Computed values

BSiPN4 (R3) ((10-10)-plane biaxial strain: +4.5%, cell clamped out of plane) was studied in r2SCAN meta-GGA, where its static dielectric constant equals 6.7. Within r2SCAN meta-GGA, the lead oxide Pb3O4 (Pbam) ((100) biaxial strain, ε = +0.75%) is found to have a static dielectric constant of 23.3. As measured, unstrained Pb3O4 (P42/mbc) has a static permittivity of 17.8. Within DFT (PBEsol), the lithium silver lead bromide LiAgPb2Br6 (R3) is found to have a static dielectric constant of 16.6. Within DFT (PBEsol), Ga2AlP2As (Imm2) (+1% biaxial strain in the (010) plane) is found to have a static dielectric constant of 12.8. CsMg4PAs2 (P4/mmm) was studied in r2SCAN+D3(BJ), where its static dielectric constant equals 11.6. Within DFT (PBEsol), ZrGeO4 (Cmmm) is found to have a static dielectric constant of 24.7. Within DFT (PBEsol), MgZn3S3Te (Amm2) (remark: doubtful) is found to have a static dielectric constant of 9.3. Within DFT (PBEsol), the magnesium lanthanum hafnium oxide MgLa2HfO6 (R3) is found to have a static dielectric constant of 56.3. Within DFT (PBEsol), Sr2BiSbO6 (R-3) (at 8 GPa) is found to have a static dielectric constant of 26.5. ZnCN2 (R-3m) was studied in DFT (PBEsol), where its static dielectric constant equals 16.6. SrCaI4 (Cmmm) was studied in DFT (PBEsol), where its static dielectric constant equals 8.0. Within DFT (PBEsol), Ba3SSe2 (Immm) is found to have a static dielectric constant of 14.4. La3O4At (P4/mmm) was studied in r2SCAN meta-GGA, where its static dielectric constant equals 17.5. Within DFT (PBEsol), Ca2MgTeO6 (C2/m) is found to have a static dielectric constant of 18.1. Cu2SiS3 (Cmc21) (under uniaxial strain of +2% in the [100] direction, other dimensions fixed) was studied in r2SCAN meta-GGA, where its static dielectric constant equals 9.6. Within DFT (PBEsol), KRbH2F4 (I422) (at 4 GPa) is found to have a static dielectric constant of 5.2. Mg3Hf2TiIr3Al3 (Imm2) ((001) biaxial strain, ε = +1.5%) was studied in DFT (PBEsol) (remark: doubtful), where its static dielectric constant equals 38.2. Mg2SnSe4 (I-42m) was studied in r2SCAN meta-GGA, where its static dielectric constant equals 7.5. MgY4Se7 (Cm) (+1% uniaxial strain along [010]) was studied in DFT (PBEsol) (remark: doubtful), where its static dielectric constant equals 20.6. Within r2SCAN meta-GGA, AlGa3Si2O10 (Pnn2) is found to have a static dielectric constant of 8.2. Ba2Ca2ZnCdS6 (Amm2) was studied in r2SCAN meta-GGA, where its static dielectric constant equals 12.7. Within DFT (PBEsol), Ba2Bi2O2Te3 (C2/m) (on the lattice of Ba2Bi2O2Se3) (remark: doubtful) is found to have a static dielectric constant of 27.0. BaCdOSe (P63mc) ((0001) biaxial strain, ε = +0.75%) was studied in DFT (PBEsol), where its static dielectric constant equals 12.1. Within DFT (PBEsol), Ca2C4N4Se3S (P1) is found to have a static dielectric constant of 8.5.